| crystal | space group | system | theory | result |
|---|---|---|---|---|
| Cs3RbOI2 | Immm, orthorhombic | biaxial ε_∥ = +2%, (001) plane | PET-OMat-S (machine-learned potential) | energy relative to the unstrained cell 2.340 meV/atom; mean in-plane stress, positive in tension 0.381 GPa |
| ZrW2MoSe3S5 | Pm, monoclinic | ε = +1% along [100], all other strain components zero | rev-vdW-DF2 | density of states within about 0.4 eV of the Fermi level 0.312 states/eV per atom; energy relative to the unstrained cell 1.014 meV/atom; uniaxial stress, positive in tension 1.760 GPa |